formula  space group  case  method  remark  ΔEf [eV]
tetragonal Zr₂SnSiTe₂  P-4m2, no. 115  neutral Te vacancy (VTe), 24-site supercell, all Δμ = 0 relative to the elemental phases  r2SCAN  -  3.04
RuAg2Zn5  Fmmm  neutral Ag vacancy, 32-atom cell, from the pure elements  PBEsol  -  0.60
rhombohedral Zr₂Al₂Si₂C₅  R-3m, no. 166  neutral Al-on-Zr antisite (AlZr), 33-site supercell, all Δμ = 0 relative to the elemental phases  r2SCAN  -  2.53
In2GaAl3Sb6  Pmm2  neutral Ga-on-In antisite, 48-atom cell, from the pure elements  PBEsol  -  -0.10
rhombohedral Mg₂Ta₂Ir₃  R-3m, no. 166  neutral Ir vacancy (VIr) (14-fold site), 28-site supercell, all Δμ = 0 relative to the elemental phases  HSE06  doubtful: it includes the strain energy of another functional's geometry  2.35
Fe2IrCo2NiGa2  P-4m2  neutral Ir vacancy, 32-atom cell, from the pure elements  vdW-DF-C09  doubtful: it includes the strain energy of another functional's geometry  1.47
orthorhombic NbMoN₂  Pmma, no. 51  neutral Mo vacancy (VMo), 32-site supercell, all Δμ = 0 relative to the elemental phases  PET-OMAD-S (machine-learned potential)  -  1.44
tetragonal HfPd₂Si₂  I4/mmm, no. 139  neutral Si-on-Pd antisite (SiPd), 25-site supercell, all Δμ = 0 relative to the elemental phases  MS1  doubtful: it includes the strain energy of another functional's geometry  2.08